{"formula": "Li3YS3", "sg": "R-3", "xc": "r2SCAN shifted to the HSE06 gap", "onset of direct absorption at 1 per μm [eV]": 4.33, "theoretical onset above band gap [eV]": 0.35, "onset of direct absorption at 10 per μm [eV]": 4.59, "direct absorption at 589 nm [per μm]": 0.00, "efficiency of an ideal solar cell 0.5 μm thick by direct absorption [%]": 0.0}
{"formula": "Sc4Ni3Au intermetallic", "sg": "R-3m", "xc": "DFT (r2SCAN)", "colour CIELAB (L*)": 65, "colour CIELAB (a*)": 5, "colour CIELAB (b*)": -1, "colour CIELAB (C*)": 5}
{"formula": "Hf3Pd2Zn3 intermetallic", "sg": "P-62m", "xc": "DFT (r2SCAN)", "unscreened plasma energy of free electrons [eV]": 4.02, "least unscreened plasma energy over polarisations [eV]": 3.07, "lowest plasmon [eV]": 14.71, "plasmonic quality −ε1/ε2 at 633 nm": 0.32, "sunlight absorbed by an opaque piece [%]": 39, "daylight through a 10 nm film [%]": 24}
{"formula": "mercury indium tin sulfide (HgIn4SnS8)", "sg": "R3m", "xc": "DFT (r2SCAN)", "states at Fermi level with spin-orbit coupling [per eV per atom]": 0.24}
{"formula": "Li2B6O9F2", "sg": "Cc", "xc": "DFT (r2SCAN)", "hole mass (at 3° from [10−1]) [m_e]": 3.2, "hole mass (at 29° from the normal to the bc plane) [m_e]": 22}
{"formula": "BaMg30MnO32", "sg": "P4/mmm", "xc": "r2SCAN+U", "mean electron mass [m_e]": 0.36}
{"formula": "monoclinic BaSi2O5", "xc": "DFT (r2SCAN)", "bulk modulus [GPa]": 56}
{"formula": "Ba2Mg5Zn4", "sg": "C2/m", "xc": "DFT (r2SCAN)", "bulk modulus [GPa]": 31}
{"formula": "SrMgAl", "sg": "Imm2", "xc": "DFT (r2SCAN)", "plasma frequency [eV]": 3.11, "rms Fermi velocity [×10⁵ m/s]": 4.93, "resistivity times mean free path [×10⁻¹⁶ Ω m²]": 26.5, "lowest plasma frequency [eV]": 2.65, "highest plasma frequency [eV]": 3.63, "resistivity times mean free path along best axis [×10⁻¹⁶ Ω m²]": 21.6}
{"formula": "V6CrMn intermetallic", "sg": "Amm2", "xc": "DFT (r2SCAN)", "field gradient Vzz (Cr) [×10²¹ V/m²]": -1.01, "field gradient's asymmetry (Cr)": 0.02, "quadrupole coupling size (Cr) [MHz]": 3.68, "highest NQR line (Cr) [MHz]": 1.84, "field gradient Vzz (Mn) [×10²¹ V/m²]": -0.61, "field gradient's asymmetry (Mn)": 0.25}
{"formula": "Nd3DyS6", "sg": "R-3", "xc": "r2SCAN+rVV10 shifted to the HSE06 gap", "remark": "4f levels left out", "onset of direct absorption at 1 per μm [eV]": 3.60, "theoretical onset above band gap [eV]": 0.07, "onset of direct absorption at 10 per μm [eV]": 3.84, "direct absorption at 589 nm [per μm]": 0.00, "efficiency of an ideal solar cell 0.5 μm thick by direct absorption [%]": 0.9}
{"formula": "Zn", "sg": "C2/m", "xc": "DFT (r2SCAN)", "unscreened plasma energy of free electrons [eV]": 8.74, "least unscreened plasma energy over polarisations [eV]": 8.12, "lowest plasmon [eV]": 12.32, "plasmonic quality −ε1/ε2 at 633 nm": 0.23, "sunlight absorbed by an opaque piece [%]": 23, "daylight through a 10 nm film [%]": 6, "expt.": "Zn (P63/mmc): plasma energy 10 eV"}
{"formula": "Ca4YIn5 intermetallic", "sg": "P4/mmm", "xc": "DFT (r2SCAN)", "mean Bader charge (Ca) [e]": 1.31, "mean Bader charge (Y) [e]": 1.43, "mean Bader charge (In) [e]": -1.33}
{"formula": "scandium ruthenium germanide (Sc6Ru5Ge)", "sg": "Immm", "case": "Mössbauer hyperfine parameters of 99Ru", "xc": "DFT (r2SCAN)", "mean isomer shift against Ru metal [mm/s]": -0.11}
{"formula": "ruthenium phosphide (RuP3)", "sg": "P-1", "xc": "r2SCAN with spin–orbit coupling", "valence spin splitting [meV]": 0.00, "valence spin splitting coefficient α [eV Å]": 0.00, "conduction spin splitting [meV]": 0.00, "conduction spin splitting coefficient α [eV Å]": 0.00}
{"formula": "cesium thallium bromide (Cs4TlBr5)", "sg": "I4", "xc": "r2SCAN+rVV10", "energy above hull [meV/atom]": 48, "cohesive energy [eV/atom]": 3.08, "density [g/cm³]": 4.21, "formation energy with spin-orbit coupling [eV/atom]": -1.772}
{"formula": "Hf2NbRu3 intermetallic", "sg": "P4/mmm", "xc": "DFT (r2SCAN)", "mean interband ε2 from 800 to 2500 nm": 37}
{"formula": "Au2Zn8Sn intermetallic", "sg": "C2/m", "xc": "DFT (r2SCAN)", "unscreened plasma energy of free electrons [eV]": 7.78, "least unscreened plasma energy over polarisations [eV]": 6.79, "lowest plasmon [eV]": 10.97, "plasmonic quality −ε1/ε2 at 633 nm": 2.2, "sunlight absorbed by an opaque piece [%]": 12, "daylight through a 10 nm film [%]": 17}
{"formula": "Ho2Te4O11", "sg": "C2/c", "xc": "DFT (r2SCAN)", "mean Bader basin volume (Ho) [Å³]": 12.5, "mean Bader basin volume (Te) [Å³]": 17.3, "mean Bader basin volume (O) [Å³]": 13.6}
{"formula": "TiCoOsAl intermetallic", "sg": "F-43m", "xc": "DFT (r2SCAN)", "mean Bader basin volume (Ti) [Å³]": 8.6, "mean Bader basin volume (Co) [Å³]": 14.3, "mean Bader basin volume (Os) [Å³]": 24.6, "mean Bader basin volume (Al) [Å³]": 5.1}
{"formula": "YPt4In4 intermetallic", "sg": "P63/mmc", "xc": "DFT (r2SCAN)", "elastic constant (C11) [GPa]": 194, "elastic constant (C12) [GPa]": 116, "elastic constant (C13) [GPa]": 87.3, "elastic constant (C33) [GPa]": 221, "elastic constant (C44) [GPa]": 45.5}
{"formula": "Ca2YbCu2O4Br2", "sg": "I4/mmm", "xc": "r2SCAN+U+rVV10", "net moment [μB/atom]": 0.00}
{"formula": "V6FeAl intermetallic", "sg": "Pm-3", "xc": "DFT (r2SCAN)", "mean Bader charge (V) [e]": 0.29, "mean Bader charge (Fe) [e]": -1.37, "mean Bader charge (Al) [e]": -0.38}
{"formula": "C4H4N4O", "sg": "P21/c", "xc": "r2SCAN+rVV10 shifted to the HSE06 gap", "refractive index at long wavelengths": 1.64, "electronic permittivity": 2.67, "refractive index at 589 nm": 1.66, "birefringence at long wavelengths": 0.195, "birefringence at 589 nm": 0.206, "Abbe number": 41}
{"formula": "radium platinum hydride (RaPtH6)", "sg": "R-3m", "xc": "DFT (r2SCAN)", "hole mass (in the ab plane) [m_e]": 1.8, "hole mass (along c) [m_e]": 0.93}
{"formula": "copper zirconium selenide (Cu2ZrSe3)", "sg": "P21/m", "xc": "r2SCAN+rVV10", "mean Bader basin volume (Cu) [Å³]": 13.3, "mean Bader basin volume (Zr) [Å³]": 13.6, "mean Bader basin volume (Se) [Å³]": 29.9}
{"formula": "C8H11FeO5", "sg": "P21/m", "xc": "r2SCAN+rVV10", "hole mass (along b) [m_e]": 1.1}
{"formula": "hafnium tin chloride (HfSnCl6)", "sg": "P-31c", "xc": "r2SCAN+rVV10", "energy above hull [meV/atom]": 7, "cohesive energy [eV/atom]": 4.06, "density [g/cm³]": 3.63, "formation energy with spin-orbit coupling [eV/atom]": -1.800}
{"formula": "thallium indium aluminum fluoride (TlIn2AlF6)", "sg": "P-1", "xc": "DFT (r2SCAN)", "electron density of states mass [m_e]": 0.84, "effective density of conduction states at 300 K [per cm³]": 1.9e+19, "distance to the next conduction band [eV]": 1.26, "hole mass [m_e]": 1.1, "hole density of states mass [m_e]": 2.8, "effective density of valence states at 300 K [per cm³]": 1.2e+20}
{"formula": "Tl2POF5", "sg": "I4mm", "xc": "r2SCAN+rVV10", "energy above hull [meV/atom]": 77, "cohesive energy [eV/atom]": 4.06, "density [g/cm³]": 6.31, "formation energy with spin-orbit coupling [eV/atom]": -2.293}
{"formula": "RbMn3O8", "sg": "C2/m", "xc": "r2SCAN+U shifted to the HSE06 gap", "refractive index at 589 nm (along b)": 1.48, "refractive index at 589 nm (at 49° from c)": 2.69, "refractive index at 589 nm (at 40° from a)": 3.00}
{"formula": "C5H10N2O5", "sg": "C2/c", "xc": "r2SCAN+rVV10", "electron density of states mass [m_e]": 6.8, "effective density of conduction states at 300 K [per cm³]": 4.5e+20, "distance to the next conduction band [eV]": 0.05, "hole mass [m_e]": 19, "hole density of states mass [m_e]": 17, "effective density of valence states at 300 K [per cm³]": 1.8e+21}